| Compound | Case | Theory | Remark | Surface energy per unit area [J/m^2] |
|---|---|---|---|---|
| (11-20) surface of wurtzite (P63mc) ZnO | bare, lowest termination found | r²SCAN+rVV10 | not checked against measurements | 1.35 |